compound & symmetry & system & observed & method & remark & result \\
\hline
CuInS$_2$ (copper indium sulfide) & R3m & - & CuInS2 (chalcopyrite): band gap = 1.5 eV (direct, rounded value) & B3PW91 & - & calculated VBM–CBM gap 0.33 eV \\
BiP$_3$S$_6$ & P2$_1$/m & - & - & MS1 & doubtful: it includes the strain energy of another functional's geometry & formation energy 0.03 eV atom⁻¹ \\
HfSSe & P3m1 & (0001) biaxial strain, ε = -4.5% & - & GW (G₀W₀@r2SCAN) & - & calculated VBM–CBM gap 0.79 eV \\
Y$_4$Ca$_2$SO$_7$ & R3m & using the Ca$_2$In$_4$SO$_7$ cell parameters & - & hybrid DFT (HSE06) & - & calculated direct band gap 4.649 eV \\
GaAlNaLiS$_4$ & I$\bar{4}$ & - & - & DFT (PBEsol) & - & volume per atom 21.3 Å^3/atom \\
Zn$_2$CaPCl$_3$ & Pm & - & - & DFT (PBEsol) & - & Debye temperature from elastic constants 218.5 K \\
SnYMg$_2$N & P4/mmm & - & - & PET-OMat-S (machine-learned potential) & - & incompressibility 81 GPa \\
K2ZnPbO4 & P2/m & - & - & hybrid DFT (HSE06) & - & average nearest-neighbor distance at the 6-coordinate Zn site 2.209 Å \\
Nb4WMo & P-3m1 & - & - & MACE-MPA-0 (machine-learned potential) & without LO-TO splitting & ω$_{max}$(Γ) 235 cm⁻¹ \\
Sn$_4$Si$_3$C & P3m1 & - & - & DFT (PBEsol) & - & lowest zone-center optical phonon frequency (negative if imaginary) 41.85 cm⁻¹ \\
SrIrAl4Si2 & P4/mmm & - & - & PET-OMAD-S (machine-learned potential) & - & incompressibility 88 GPa \\
HfSiO$_4$ (hafnium silicate) & P$\bar{4}$2$_1$m & - & HfSiO4 (hafnon, zircon type, I41/amd): density = 7 g/cm³ & DFT (r2SCAN) & - & calculated density 7.446 g/cm³; average nearest-neighbor distance 1.831 Å; unit cell dimension a 4.495 Å; c lattice constant 5.972 Å; average nearest-neighbor distance at the 6-coordinate Hf site 2.064 Å \\
LuScAs2O8 & I-4 & - & - & DFT (PBEsol) & - & polycrystalline longitudinal elastic wave velocity v$_l$ 6.490 km/s; aggregate shear-wave velocity V$_S$ 3.454 km/s; Debye temperature from elastic constants 521.7 K \\
SnZrScC & P$\bar{6}$m2 & - & - & DFT (LDA) & - & density of states within about 0.2 eV of the Fermi energy 0.335 states/eV per atom \\
V6AlGe & Amm2 & - & - & hybrid DFT (HSE06) & - & calculated VBM–CBM gap 0.00 eV \\
ZrHfSiP & R3m & using the HfZrAsP cell parameters & - & PBEsol+SOC & - & density of states within about 0.2 eV of the Fermi energy 0.706 states/eV per atom; mean Fermi velocity ⟨v$_F$⟩ 2.843 10⁵ m/s \\
Be2ZnCdSe4 & Pc & - & - & r2SCAN+D3(BJ) & doubtful: it includes the strain energy of another functional's geometry & formation energy -0.83 eV atom⁻¹ \\
Cu$_8$NiCo$_3$ & P$\bar{3}$m1 & - & - & PET-OMat-S (machine-learned potential) & - & volume per atom 11.4 Å^3/atom \\
IrN$_2$ (iridium pernitride) & P2$_1$/c & -0.75% strain applied along the [100] axis & - & hybrid DFT (HSE06) & - & calculated direct band gap 1.851 eV; ΔE vs. the undeformed cell 1.304 meV per atom; tension-positive uniaxial stress -6.214 GPa \\
COS (carbonyl sulfide) & R3m & under an applied pressure of 3 GPa & - & r2SCAN+rVV10 & - & volume per atom 16.4 Å^3/atom \\
MgHg7SSe7 & P3m1 & on the lattice of MgCd7SSe7 & - & M05-2X & - & calculated VBM–CBM gap 2.58 eV \\
AlZrSc & I4mm & - & - & PET-OMat-S (machine-learned potential) & - & C44 72.66 GPa; Poisson's ratio ν$_H$ in the Hill approximation 0.281; polycrystalline longitudinal elastic wave velocity v$_l$ 5.522 km/s; aggregate shear-wave velocity V$_S$ 3.046 km/s; Debye temperature from elastic constants 366.5 K \\
In$_2$VF$_4$ & I4/mmm & - & - & DFT (LDA) & - & density of states within about 0.2 eV of the Fermi energy 0.620 states/eV per atom; spin polarization near the Fermi level 58.52 %; largest local spin magnetic moment μ$_{spin}$ 1.733 μB \\
Pd$_2$BaGe & R$\bar{3}$m & - & - & WC & doubtful & mean Fermi velocity ⟨v$_F$⟩ 5.521 10⁵ m/s \\